{"formula": "ordered Ta0.5Nb0.5Bi", "sg": "Pmm2, No. 25", "case": "+2% biaxial strain in the (010) plane", "xc": "r2SCAN", "remark": "without LO-TO splitting", "top optical phonon [cm⁻¹]": 200}
{"formula": "SrHg2Al2", "sg": "I4/mmm, No. 139", "xc": "PBEsol", "remark": "without LO-TO splitting", "top optical phonon [cm⁻¹]": 234}
{"formula": "BaSrZnP2", "sg": "Cmc21, No. 36", "xc": "r2SCAN", "remark": "without LO-TO splitting", "top optical phonon [cm⁻¹]": 277}
{"formula": "Mg4CuGa", "sg": "I422, No. 97", "case": "-3% biaxial strain in the (100) plane", "xc": "r2SCAN", "remark": "without LO-TO splitting", "top optical phonon [cm⁻¹]": 285}